Calculated properties

* amorphous InGaZnO4 of low density (5.24 g/cm³), O vacancy holding one H (charge 0; as H on metal; the missing O was bonded to 1 Ga and 2 Zn; nearest metals Ga at 1.7 Å, Zn at 1.8 Å, Zn at 1.8 Å, In at 3.1 Å and Zn at 3.5 Å): LAK on r²SCAN geometries (remark: not checked against measurements; a learned potential made the glass; it may ionize in a larger cell; this form is never the stable one in HSE06) rms width of the whole ESR spectrum from In, Ga and H hyperfine coupling 62.6 mT, square root of the second central moment of the full EPR spectrum due to In, Ga and H hyperfine interactions without the nucleus contributing most 43.3 mT, spin-density participation ratio normalised to a cell of about 170 atoms 0.052
* am-Ga2O3, O vacancy (charge +1; the missing O was bonded to 3 Ga; nearest metals Ga at 1.7 Å, Ga at 2.0 Å, Ga at 2.3 Å, Ga at 3.1 Å and Ga at 3.6 Å): HSE06 on r²SCAN geometries (remark: not checked against measurements; a learned potential made the glass; this form is never the stable one in HSE06) rms width of the whole ESR spectrum from In, Ga and H hyperfine coupling 79.0 mT, square root of the second central moment of the full EPR spectrum due to In, Ga and H hyperfine interactions without the nucleus contributing most 10.7 mT, spin-density participation ratio normalised to a cell of about 180 atoms 0.031
* In-Ga-Zn oxide (amorphous, 3:1:2 metal atomic ratio), interstitial H (charge 0; as H on metal; nearest metals In at 2.4 Å, Zn at 2.7 Å, Zn at 2.8 Å, Zn at 3.0 Å and In at 3.1 Å): LAK on r²SCAN geometries (remark: not checked against measurements; a learned potential made the glass; the structure isn't a minimum in HSE06; this form is never the stable one in HSE06) rms width of the whole ESR spectrum from In, Ga and H hyperfine coupling 30.7 mT, square root of the second central moment of the full EPR spectrum due to In, Ga and H hyperfine interactions without the nucleus contributing most 20.2 mT, spin-density participation ratio normalised to a cell of about 170 atoms 0.018
* amorphous In-Ga oxide (In:Ga = 1:2), O vacancy (charge +1; the missing O was bonded to 1 In and 2 Ga; nearest metals In at 2.1 Å, Ga at 2.3 Å, Ga at 2.4 Å, In at 3.1 Å and Ga at 3.5 Å): r²SCAN (remark: not checked against measurements; a learned potential made the glass; this form is never the stable one in HSE06) rms width of the whole ESR spectrum from In, Ga and H hyperfine coupling 638.6 mT, square root of the second central moment of the full EPR spectrum due to In, Ga and H hyperfine interactions without the nucleus contributing most 21.4 mT, spin-density participation ratio normalised to a cell of about 180 atoms 0.025
* In-Ga-Zn oxide (amorphous, 1:1:2 metal atomic ratio), interstitial H (charge 0; as H on metal; nearest metals Zn at 1.8 Å, Zn at 2.4 Å, Zn at 2.4 Å, Zn at 2.7 Å and Zn at 3.1 Å): r²SCAN (remark: not checked against measurements; a learned potential made the glass; this form is never the stable one in HSE06) rms width of the whole ESR spectrum from In, Ga and H hyperfine coupling 17.4 mT, square root of the second central moment of the full EPR spectrum due to In, Ga and H hyperfine interactions without the nucleus contributing most 3.3 mT, spin-density participation ratio normalised to a cell of about 160 atoms 0.036
* In-Ga-Zn oxide (amorphous, 2:1:2 metal atomic ratio), O vacancy (charge +1; the missing O was bonded to 2 Ga and 1 Zn; nearest metals Ga at 1.7 Å, Zn at 2.0 Å, Ga at 2.3 Å, Zn at 3.0 Å and In at 3.1 Å): HSE06 on r²SCAN geometries (remark: not checked against measurements; a learned potential made the glass; it may ionize in a larger cell; this form is never the stable one in HSE06) rms width of the whole ESR spectrum from In, Ga and H hyperfine coupling 92.2 mT, square root of the second central moment of the full EPR spectrum due to In, Ga and H hyperfine interactions without the nucleus contributing most 27.9 mT, spin-density participation ratio normalised to a cell of about 160 atoms 0.038
* In-Ga-Zn oxide (amorphous, 1:3:2 metal atomic ratio), O vacancy holding one H (charge 0; as H on metal; the missing O was bonded to 2 Ga and 1 Zn; nearest metals Ga at 1.8 Å, Ga at 1.9 Å, Zn at 2.6 Å, Ga at 3.5 Å and Zn at 3.6 Å): r²SCAN (remark: not checked against measurements; a learned potential made the glass; this form is never the stable one in HSE06) rms width of the whole ESR spectrum from In, Ga and H hyperfine coupling 49.4 mT, square root of the second central moment of the full EPR spectrum due to In, Ga and H hyperfine interactions without the nucleus contributing most 34.8 mT, spin-density participation ratio normalised to a cell of about 170 atoms 0.050
* a-GaZnO (Ga:Zn = 1:1), interstitial H (charge 0; with a neutral H atom or a hole on O): LAK on r²SCAN geometries (remark: not checked against measurements; a learned potential made the glass; such forms are almost never the stable ones; some sites aren't minima in HSE06; some sites ionize in HSE06) square root of the second central moment of the full In, Ga and H EPR hyperfine pattern (mean over 8 sites) 14.3 mT, total In, Ga and H hyperfine broadening of the ESR signal (1σ), lowest of 8 sites 12.5 mT, total In, Ga and H hyperfine broadening of the ESR signal (1σ), highest of 8 sites 19.4 mT, site-to-site scatter (1σ, 8 sites) in the standard deviation of the entire EPR pattern arising from In, Ga and H hyperfine interactions 2.4 mT